First-principles data

According to r²SCAN+rVV10 shifted to the HSE06 gap, Cd1 Cs1 Cu1 S2 in Cmme, No. 67 has an optical absorption edge at 1 μm⁻¹ (direct transitions only) of 3.71 eV, a calculated blueshift of the absorption onset from the bandgap of 0.48 eV, an optical absorption edge at 10 μm⁻¹ (direct transitions only) of 4.24 eV, a 589 nm absorption coefficient due to k-conserving transitions of 0.00 per μm and an ideal solar cell efficiency for a 0.5 μm thick absorber with direct absorption only of 0.6 %.

At the r²SCAN shifted to the HSE06 gap level, Sr3CaSn4O12 in Pm shows an optical absorption edge at 1 μm⁻¹ (direct transitions only) of 4.12 eV, a calculated blueshift of the absorption onset from the bandgap of 0.44 eV, an optical absorption edge at 10 μm⁻¹ (direct transitions only) of 4.56 eV, a 589 nm absorption coefficient due to k-conserving transitions of 0.00 per μm and an ideal solar cell efficiency for a 0.5 μm thick absorber with direct absorption only of 0.0 %.

At the r²SCAN+U+rVV10 shifted to the HSE06 gap level, Cl4 Co1 Pd1 in C2/c, No. 15 shows an optical absorption edge at 1 μm⁻¹ (direct transitions only) of 3.10 eV, a calculated blueshift of the absorption onset from the bandgap of 0.30 eV, an optical absorption edge at 10 μm⁻¹ (direct transitions only) of 4.24 eV, a 589 nm absorption coefficient due to k-conserving transitions of 0.00 per μm and an ideal solar cell efficiency for a 0.5 μm thick absorber with direct absorption only of 4.0 %.

According to r²SCAN+rVV10 shifted to the HSE06 gap, C9H11Cl3N6Pt in P21/m, No. 11 has an optical absorption edge at 1 μm⁻¹ (direct transitions only) of 3.67 eV, a calculated blueshift of the absorption onset from the bandgap of 0.03 eV, an optical absorption edge at 10 μm⁻¹ (direct transitions only) of 4.65 eV, a 589 nm absorption coefficient due to k-conserving transitions of 0.00 per μm and an ideal solar cell efficiency for a 0.5 μm thick absorber with direct absorption only of 0.6 %.

According to r²SCAN shifted to the HSE06 gap, Na2 O7 S2 in P-1, No. 2 has an optical absorption edge at 1 μm⁻¹ (direct transitions only) of 8.50 eV, a calculated blueshift of the absorption onset from the bandgap of 1.11 eV, an optical absorption edge at 10 μm⁻¹ (direct transitions only) of 9.26 eV, a 589 nm absorption coefficient due to k-conserving transitions of 0.00 per μm and an ideal solar cell efficiency for a 0.5 μm thick absorber with direct absorption only of 0.0 %.

According to r²SCAN shifted to the HSE06 gap, As2 In1 Li1 O7 in C2, No. 5 has an optical absorption edge at 1 μm⁻¹ (direct transitions only) of 4.99 eV, a calculated blueshift of the absorption onset from the bandgap of 0.22 eV, an optical absorption edge at 10 μm⁻¹ (direct transitions only) of 6.00 eV, a 589 nm absorption coefficient due to k-conserving transitions of 0.00 per μm and an ideal solar cell efficiency for a 0.5 μm thick absorber with direct absorption only of 0.0 %.

At the r²SCAN shifted to the HSE06 gap level, MnGeN2 in Pna21 shows an optical absorption edge at 1 μm⁻¹ (direct transitions only) of 3.39 eV, a calculated blueshift of the absorption onset from the bandgap of 0.58 eV, an optical absorption edge at 10 μm⁻¹ (direct transitions only) of 4.17 eV, a 589 nm absorption coefficient due to k-conserving transitions of 0.00 per μm and an ideal solar cell efficiency for a 0.5 μm thick absorber with direct absorption only of 1.6 %.

According to r²SCAN+rVV10 shifted to the HSE06 gap, Br6 In2 Sn1 in R3, No. 146 has an optical absorption edge at 1 μm⁻¹ (direct transitions only) of 3.23 eV, a calculated blueshift of the absorption onset from the bandgap of 0.53 eV, an optical absorption edge at 10 μm⁻¹ (direct transitions only) of 4.00 eV, a 589 nm absorption coefficient due to k-conserving transitions of 0.00 per μm and an ideal solar cell efficiency for a 0.5 μm thick absorber with direct absorption only of 2.0 %.

At the r²SCAN+rVV10 shifted to the HSE06 gap level, Cl2 Tl1 in I41/a, No. 88 shows an optical absorption edge at 1 μm⁻¹ (direct transitions only) of 3.09 eV, a calculated blueshift of the absorption onset from the bandgap of 0.12 eV, an optical absorption edge at 10 μm⁻¹ (direct transitions only) of 3.17 eV, a 589 nm absorption coefficient due to k-conserving transitions of 0.00 per μm and an ideal solar cell efficiency for a 0.5 μm thick absorber with direct absorption only of 3.3 %.

According to r²SCAN+U shifted to the HSE06 gap, Cs3 F7 Ni1 in P4/mbm, No. 127 has an optical absorption edge at 1 μm⁻¹ (direct transitions only) of 4.56 eV, a calculated blueshift of the absorption onset from the bandgap of 1.79 eV, an optical absorption edge at 10 μm⁻¹ (direct transitions only) of 4.70 eV, a 589 nm absorption coefficient due to k-conserving transitions of 0.00 per μm and an ideal solar cell efficiency for a 0.5 μm thick absorber with direct absorption only of 1.4 %.

According to r²SCAN shifted to the HSE06 gap, BiMgO2F in P21/m has an optical absorption edge at 1 μm⁻¹ (direct transitions only) of 4.97 eV, a calculated blueshift of the absorption onset from the bandgap of 0.10 eV, an optical absorption edge at 10 μm⁻¹ (direct transitions only) of 5.09 eV, a 589 nm absorption coefficient due to k-conserving transitions of 0.00 per μm and an ideal solar cell efficiency for a 0.5 μm thick absorber with direct absorption only of 0.0 %.

At the r²SCAN+U shifted to the HSE06 gap level, Ca3Mn2O6 in I4/mmm shows an optical absorption edge at 1 μm⁻¹ (direct transitions only) of 3.29 eV, a calculated blueshift of the absorption onset from the bandgap of 0.48 eV, an optical absorption edge at 10 μm⁻¹ (direct transitions only) of 4.12 eV, a 589 nm absorption coefficient due to k-conserving transitions of 0.00 per μm and an ideal solar cell efficiency for a 0.5 μm thick absorber with direct absorption only of 1.8 %.

At the r²SCAN shifted to the HSE06 gap level, SrAlCmO4 in I4mm shows an optical absorption edge at 1 μm⁻¹ (direct transitions only) of 5.09 eV, a calculated blueshift of the absorption onset from the bandgap of 0.29 eV, an optical absorption edge at 10 μm⁻¹ (direct transitions only) of 5.59 eV, a 589 nm absorption coefficient due to k-conserving transitions of 0.00 per μm and an ideal solar cell efficiency for a 0.5 μm thick absorber with direct absorption only of 0.0 %.

At the r²SCAN+rVV10 shifted to the HSE06 gap level, P2 Rb1 S6 Sc1 in Fdd2, No. 43 shows an optical absorption edge at 1 μm⁻¹ (direct transitions only) of 3.66 eV, a calculated blueshift of the absorption onset from the bandgap of 0.00 eV, an optical absorption edge at 10 μm⁻¹ (direct transitions only) of 3.69 eV, a 589 nm absorption coefficient due to k-conserving transitions of 0.00 per μm and an ideal solar cell efficiency for a 0.5 μm thick absorber with direct absorption only of 0.7 %.

According to r²SCAN shifted to the HSE06 gap + SOC, C12H10O12Pb3 in C2/c has an optical absorption edge at 1 μm⁻¹ (direct transitions only) of 5.01 eV, a calculated blueshift of the absorption onset from the bandgap of 0.02 eV, an optical absorption edge at 10 μm⁻¹ (direct transitions only) of 5.24 eV, a 589 nm absorption coefficient due to k-conserving transitions of 0.00 per μm and an ideal solar cell efficiency for a 0.5 μm thick absorber with direct absorption only of 0.0 %.

According to r²SCAN+rVV10 shifted to the HSE06 gap, C13H13BrO3 in Cc has an optical absorption edge at 1 μm⁻¹ (direct transitions only) of 4.99 eV, a calculated blueshift of the absorption onset from the bandgap of 0.01 eV, an optical absorption edge at 10 μm⁻¹ (direct transitions only) of 5.05 eV, a 589 nm absorption coefficient due to k-conserving transitions of 0.00 per μm and an ideal solar cell efficiency for a 0.5 μm thick absorber with direct absorption only of 0.0 %.

According to r²SCAN shifted to the HSE06 gap, KLiTiO3 in Cmcm has an optical absorption edge at 1 μm⁻¹ (direct transitions only) of 5.29 eV, a calculated blueshift of the absorption onset from the bandgap of 0.12 eV, an optical absorption edge at 10 μm⁻¹ (direct transitions only) of 5.39 eV, a 589 nm absorption coefficient due to k-conserving transitions of 0.00 per μm and an ideal solar cell efficiency for a 0.5 μm thick absorber with direct absorption only of 0.0 %.

At the r²SCAN+rVV10 shifted to the HSE06 gap level, C10H15N3OS in P-1, No. 2 shows an optical absorption edge at 1 μm⁻¹ (direct transitions only) of 4.20 eV, a calculated blueshift of the absorption onset from the bandgap of 0.09 eV, an optical absorption edge at 10 μm⁻¹ (direct transitions only) of 4.34 eV, a 589 nm absorption coefficient due to k-conserving transitions of 0.00 per μm and an ideal solar cell efficiency for a 0.5 μm thick absorber with direct absorption only of 0.0 %.

According to r²SCAN+rVV10 shifted to the HSE06 gap, C12H10MgO5S in C2/c, No. 15 has an optical absorption edge at 1 μm⁻¹ (direct transitions only) of 4.28 eV, a calculated blueshift of the absorption onset from the bandgap of 0.11 eV, an optical absorption edge at 10 μm⁻¹ (direct transitions only) of 4.30 eV, a 589 nm absorption coefficient due to k-conserving transitions of 0.00 per μm and an ideal solar cell efficiency for a 0.5 μm thick absorber with direct absorption only of 0.0 %.

At the r²SCAN shifted to the HSE06 gap level, Er1 H2 O4 Y1 in Pm, No. 6 (remark: 4f levels left out) shows an optical absorption edge at 1 μm⁻¹ (direct transitions only) of 6.27 eV, a calculated blueshift of the absorption onset from the bandgap of 0.53 eV, an optical absorption edge at 10 μm⁻¹ (direct transitions only) of 6.64 eV, a 589 nm absorption coefficient due to k-conserving transitions of 0.00 per μm and an ideal solar cell efficiency for a 0.5 μm thick absorber with direct absorption only of 0.0 %.

At the r²SCAN+U shifted to the HSE06 gap level, Ba1 Co1 Dy2 O5 in Immm, No. 71 (remark: 4f levels left out) shows an optical absorption edge at 1 μm⁻¹ (direct transitions only) of 3.89 eV, a calculated blueshift of the absorption onset from the bandgap of 0.70 eV, an optical absorption edge at 10 μm⁻¹ (direct transitions only) of 5.19 eV, a 589 nm absorption coefficient due to k-conserving transitions of 0.00 per μm and an ideal solar cell efficiency for a 0.5 μm thick absorber with direct absorption only of 0.3 %.

According to r²SCAN shifted to the HSE06 gap, H1 K1 O4 Ra1 Si1 in P21, No. 4 has an optical absorption edge at 1 μm⁻¹ (direct transitions only) of 6.15 eV, a calculated blueshift of the absorption onset from the bandgap of 0.76 eV, an optical absorption edge at 10 μm⁻¹ (direct transitions only) of 7.08 eV, a 589 nm absorption coefficient due to k-conserving transitions of 0.00 per μm and an ideal solar cell efficiency for a 0.5 μm thick absorber with direct absorption only of 0.0 %.

At the r²SCAN+U shifted to the HSE06 gap level, Ag1 Co1 F5 in C2/m, No. 12 shows an optical absorption edge at 1 μm⁻¹ (direct transitions only) of 2.91 eV, a calculated blueshift of the absorption onset from the bandgap of 0.14 eV, an optical absorption edge at 10 μm⁻¹ (direct transitions only) of 3.45 eV, a 589 nm absorption coefficient due to k-conserving transitions of 0.00 per μm and an ideal solar cell efficiency for a 0.5 μm thick absorber with direct absorption only of 5.4 %.

At the r²SCAN+rVV10 shifted to the HSE06 gap level, C7H4N4S in P21/c shows an optical absorption edge at 1 μm⁻¹ (direct transitions only) of 3.72 eV, a calculated blueshift of the absorption onset from the bandgap of 0.08 eV, an optical absorption edge at 10 μm⁻¹ (direct transitions only) of 3.78 eV, a 589 nm absorption coefficient due to k-conserving transitions of 0.00 per μm and an ideal solar cell efficiency for a 0.5 μm thick absorber with direct absorption only of 0.5 %.